First-principles data

crystal & symmetry & case & method & remark & lowest optical phonon at the zone centre (negative if imaginary) [cm⁻¹] \\
\hline
CdHg5S4Te2 & P3m1 & - & DFT (PBEsol) & - & 14.49 \\
Sc₃ZrCu₂ & P4/mmm & -1.2% (001) biaxial strain & PET-OMat-S (machine-learned potential) & - & 91.42 \\
Heusler FeCo2Ge & Fm-3m & - & DFT (r2SCAN) & - & 215.4 \\
NaBrF2 & P63/mmc & at 16 GPa & PET-OMAD-S (machine-learned potential) & - & -97.63 \\
ordered Al₀.₅In₀.₅P₀.₂₅As₀.₂₅Sb₀.₅ & Fmm2 & - & PET-OMat-S (machine-learned potential) & - & 53.20 \\
RuPSe & P2₁/c & at 9 GPa & DFT (PBEsol) & - & 136.4 \\
SiCl₄ & I4̄2m & - & HSE06+D3 & - & 42.69 \\
Cs₂AlBr₅ & P4/mmm & - & PBEsol+D3(BJ) & - & 46.87 \\
CaCrMnP₂ & I4̄m2 & - & DFT (r2SCAN) & doubtful: it relaxed to a cell whose proportions differ from the given one's by over 8% & 142.9 \\
HSF & P212121 & - & rVV10 & doubtful: it relaxed to a cell whose proportions differ from the given one's by over 8% & 60.54 \\
VMn2 & I4/mmm & - & DFT (PBEsol) & - & 185.6 \\
Mg₃Nb₂ & R3̄m & - & SevenNet-l3i5 (machine-learned potential) & - & -50.91 \\